Simulation summary

Calculations on the (100) facet of LaCuCoP2 [I-4m2] (film thickness 3.9 Å) with PBEsol+DMFT yield a largest lasting moment of a d shell in the paramagnet of 0.225 μB, a largest instantaneous moment of a d shell of 1.420 μB and a mass enhancement of the quasiparticles of 1.168.
Calculations on γ-TiCu [P4/nmm] with HSE06 yield a density of states within about 0.4 eV of the Fermi level of 0.431 states/eV per atom.
With PBEsol, we obtain for a neutral Ti antisite on the Sc site (site 3 of 5) in Sc12TiIn3 [P4/mmm] (32-atom cell, μi = μi(pure element)) a defect formation energy of 0.53 eV.
With r2SCAN+rVV10, we obtain for Pd substituting for Cu in CuCNS [P63mc] (1 in 8) (remark: doubtful) a net spin moment of the cell of 0.500 μB and a largest spin moment on one atom of 0.184 μB.
Calculations on the (100) facet of BaAl2Sn2 [I4/mmm] (film thickness 7.0 Å) with PBEsol yield a mean distance to the nearest neighbour of 2.956 Å, a distance between the film's outermost nuclei of 4.897 Å and a shortest distance between two atoms of 2.775 Å.
Calculations on BaAlSnH [P3m1] with PET-OMat-S (machine-learned potential) yield an energy of formation of -0.50 eV per atom.
Calculations on a Sr dopant on a Ba site (6-fold site) in Ba4HfO6 [R-3c] (substituted fraction x = 1/16) with DD-RSH-CAM yield a calculated widest gap near the Fermi level of 5.848 eV and a calculated gap between filled and empty levels of 5.848 eV.
With WC, we obtain for In6Sn7 [R-3m] a calculated band gap of 0.00 eV.
With rVV10, we obtain for a neutral S-site vacancy (site 1 of 2) in ordered GaTe0.375Se0.375S0.25 [Cm] (32-atom supercell) a mean outward shift of the defect site's first shell of neighbours of 0.222 Å and a largest shift of a host atom of 0.672 Å.
Calculations on Fe4CoNi3B4 [Amm2] with PBEsol yield a volume of 8.6 Å³ per atom.
Calculations on ordered Sr0.5Ca0.5InAlTe0.5Se3.5 [P1] with HSE06 yield a calculated band gap of 2.16 eV.
With HSE03, we obtain for Ga substituting for Al in BaSb2Al2O7 [R32] (1 in 8) a calculated widest gap near the Fermi level of 4.204 eV and a calculated gap between filled and empty levels of 4.204 eV.